Cu2RbBr2Cl (Cmcm) by r²SCAN+rVV10 → mean Bader effective charge QB of Rb 0.86 e, mean Bader effective charge QB of Cu 0.52 e, mean Bader effective charge QB of Br -0.62 e, mean Bader effective charge QB of Cl -0.67 e
GaMoZr2 (P4/mmm) by DFT-r2SCAN → mean Bader effective charge QB of Zr 1.16 e, mean Bader effective charge QB of Mo -1.16 e, mean Bader effective charge QB of Ga -1.15 e
Sn4Zn4Ca3 (Immm) by DFT-r2SCAN → mean Bader effective charge QB of Ca 1.37 e, mean Bader effective charge QB of Zn -0.10 e, mean Bader effective charge QB of Sn -0.92 e
Sr2AgAu3Bi4 (P-4m2) by r²SCAN+rVV10 → mean Bader effective charge QB of Sr 1.47 e, mean Bader effective charge QB of Ag -0.14 e, mean Bader effective charge QB of Au -0.84 e, mean Bader effective charge QB of Bi -0.07 e
Ta3Rh7 (C2/m) by DFT-r2SCAN → mean Bader effective charge QB of Ta 1.51 e, mean Bader effective charge QB of Rh -0.65 e
AlAgSe2 (R-3m) by DFT-r2SCAN → mean Bader effective charge QB of Ag 0.28 e, mean Bader effective charge QB of Al 2.25 e, mean Bader effective charge QB of Se -1.26 e
ScRbP2S7 (C2) by r²SCAN+rVV10 → mean Bader effective charge QB of Rb 0.87 e, mean Bader effective charge QB of Sc 1.87 e, mean Bader effective charge QB of P 1.64 e, mean Bader effective charge QB of S -0.86 e
TbOsB4 (Pbam) by DFT-r2SCAN → mean Bader effective charge QB of Tb 1.70 e, mean Bader effective charge QB of Os -0.06 e, mean Bader effective charge QB of B -0.41 e
RuNiSrB2 (I-4m2) by DFT-r2SCAN → mean Bader effective charge QB of Sr 1.41 e, mean Bader effective charge QB of Ni -0.07 e, mean Bader effective charge QB of Ru -0.43 e, mean Bader effective charge QB of B -0.45 e
InAu3 (I4/mmm) by DFT-r2SCAN → mean Bader effective charge QB of Au -0.31 e, mean Bader effective charge QB of In 0.93 e
NbNi2Sb (P6_3/mmc) by DFT-r2SCAN → mean Bader effective charge QB of Ni -0.53 e, mean Bader effective charge QB of Nb 1.23 e, mean Bader effective charge QB of Sb -0.17 e
K2UCl4F2 (P-1) by r²SCAN+U → mean Bader effective charge QB of K 0.89 e, mean Bader effective charge QB of U 2.60 e, mean Bader effective charge QB of Cl -0.74 e, mean Bader effective charge QB of F -0.72 e
Ir3RuLa2As4 (P-4m2) by DFT-r2SCAN → mean Bader effective charge QB of La 1.60 e, mean Bader effective charge QB of Ru -0.22 e, mean Bader effective charge QB of Ir -0.81 e, mean Bader effective charge QB of As -0.14 e
SnK2HCl5 (Cmc2_1) by r²SCAN+rVV10 → mean Bader effective charge QB of K 0.86 e, mean Bader effective charge QB of Sn 1.33 e, mean Bader effective charge QB of H 0.38 e, mean Bader effective charge QB of Cl -0.69 e
Sn3Ca (Pm-3m) by DFT-r2SCAN → mean Bader effective charge QB of Ca 1.33 e, mean Bader effective charge QB of Sn -0.44 e
AuPd5P (P4/mmm) by DFT-r2SCAN → mean Bader effective charge QB of Pd 0.01 e, mean Bader effective charge QB of Au -0.23 e, mean Bader effective charge QB of P 0.16 e